| Formula | Space group | System | Theory | Remark | Result |
|---|---|---|---|---|---|
| Hf₂Ta₃NbC₆ | P1̄ | neutral Ta on the Hf site (Ta_Hf), 24-atom supercell, referenced to the pure elements | MS-B86bl | doubtful: it includes the strain energy of another functional's geometry | formation enthalpy 1.03 eV |
| SrAuAg | Pnma | (110) face, film 6.0 angstroms in thickness | HISS | - | density of states N(E) averaged over approximately EF ± 0.2 eV 0.253 states/eV per atom |
| CsRbF₄ | Cmmm | - | r2SCAN | - | ρ_calc 4.078 g/cc; mean nearest-neighbour (NN) spacing 2.216 Å; mean interatomic distance between cesium and its 2 nearest neighbouring atoms 2.629 Å; mean interatomic distance between rubidium and its 2 nearest neighbouring atoms 2.642 Å |
| Ga₆AlCN₆ | C222₁ | widely separated impurity pair | r2SCAN | - | shortest C–C distance 5.635 Å |